compound & symmetry & measured & functional & remark & heat of formation [eV per atom] \\
\hline
K3Ca2F7 & I4/mmm & - & DFT-PBEsol & - & -3.31 \\
HfV3B8 & P6/mmm & - & TM & - & -0.87 \\
BaSrCo$_{3}$O$_{5}$ & #38 & - & DFT-PBEsol & - & -1.58 \\
ZnPbP2 & P-4m2 & - & DFT-PBEsol & - & 0.03 \\
Ba2OBrI & C2/m & - & SevenNet-l3i5 (machine-learned potential) & - & -2.37 \\
Sr$_{6}$Te$_{3}$S$_{2}$Se & #5 & - & PET-OMAD-S (machine-learned potential) & - & -1.91 \\
Sc$_{2}$SbTe & #123 & - & SCAN+rVV10 & - & -1.16 \\
Ti$_{2}$SiO$_{6}$ & #5 & - & DFT-r2SCAN & - & -3.16 \\
Pb$_{2}$Bi$_{2}$STe$_{4}$ & #160 & - & DFT-r2SCAN & doubtful: it includes the strain energy of another functional's geometry & -0.35 \\
CaPtSi$_{3}$ & #107 & - & SevenNet-0 (machine-learned potential) & - & -0.66 \\
Cu$_{2}$ZrAs$_{2}$ & #164 & - & DFT-PBEsol & - & -0.50 \\
CGSe (CuGaSe$_{2}$) & #156 & CuGaSe2 (I-42d): formation enthalpy = -0.8203 eV/atom & DFT-HSE06 & doubtful: it includes the strain energy of another functional's geometry & -0.53 \\